Computed values

RPBE//rev-vdW-DF2 run on the reaction Rh(CH2CHCH2)3* → Rh(CH2CHCH2)2* + CH2CHCH2* on Rh(211) precovered with 7.9 O per nm², 1.78 nm² cell (remark: it binds differently on the clean surface; the clean surface's value is doubtful) finished: transition-state energy relative to that on the clean surface, both referenced to the gas phase = 2.47 eV
rev-vdW-DF2 run on reaction Mo(PhMe)2* + O* → Mo(cyclo[C(CH2)CHCHCHCHCH])(PhMe)* + OH* on Mo(110) precovered with 9.1 O per nm², in-plane cell area 1.75 nm² (remark: this method missed its lab check on clean surfaces' barriers; the barrier may be too high, as the path starts above the reactants' lowest state; it binds differently on the clean surface; the clean surface's cell may differ in width) finished: transition-state energy relative to that on the clean surface, both referenced to the gas phase = 1.41 eV
RPBE//rev-vdW-DF2 run on *RuOF4 → *RuOF3 + *F on Ru(0001) predosed with zinc to 15.7 atoms nm⁻², in-plane cell area 1.02 nm² (remark: the barrier may be far too high, as the path may not begin at the reactant's lowest pose; it binds differently on the clean surface) finished: transition-state energy relative to that on the clean surface, both referenced to the gas phase = 2.15 eV
RPBE//rev-vdW-DF2 run on the reaction Ir(hfac)(CO)2* → Ir(CO)2* + hfac* on Ir(211) precovered with 7.7 NH per nm², 1.82 nm² cell, hfac: hexafluoroacetylacetonate (remark: the barrier may be far too high, as the path may not begin at the reactant's lowest pose; DFT didn't follow the whole path; it binds differently on the clean surface) finished: transition-state energy relative to that on the clean surface, both referenced to the gas phase = 2.47 eV